ordered PbS<sub>0.5</sub>Se<sub>0.5</sub>(11-20) surface (R-3m, #166), d<sub>slab</sub> = 4.3 Å by DFT (PBE) → ionization energy 4.83 eV
H2Cd2O2BrCl (P3m1), (11-20) surface, 5.5 Å film by HSE06 hybrid DFT → ionization energy 7.89 eV
Tl<sub>2</sub>CdGeTe<sub>4</sub>(100) surface (I-42m, #121), d<sub>slab</sub> = 12.5 Å by r2SCAN meta-GGA → ionization energy 5.54 eV
GaS (R-3m, #166), 2D form, thickness 1 layer by r²SCAN+rVV10 → ionization energy 6.54 eV; vs experiment: GaS (P63/mmc): ionisation energy = 6.5 eV
MgZnF4 (P-421m), (100) surface, 9.5 Å film by PBEsol+D3(BJ) → ionization energy 8.91 eV
LiInF<sub>4</sub>(010) surface (Pbcn, #60), d<sub>slab</sub> = 5.9 Å by DFT (PBEsol) → ionization energy 9.23 eV
PtSiS (P213), (001) surface, 11.7 Å film by r2SCAN meta-GGA → ionization energy 5.67 eV
KNa<sub>2</sub>AsO<sub>4</sub>(100) surface (I-42m, #121), d<sub>slab</sub> = 14.3 Å by DFT (PBEsol) → ionization energy 6.24 eV
BiSb3S2Te4, sheet by TPSS → ionization energy 5.16 eV
ordered Ba<sub>0.5</sub>Sr<sub>0.5</sub>ZnOS(010) surface (Amm2, #38), d<sub>slab</sub> = 3.9 Å by DFT (PBEsol) → ionization energy 5.10 eV
MgZnO2 (R3m), (11-20) surface, 8.1 Å film by HSE06@PBE → ionization energy 7.01 eV
NiO8ICl (R3), sheet, 2 layers by PBE0 (remark: doubtful) → ionization energy 10.46 eV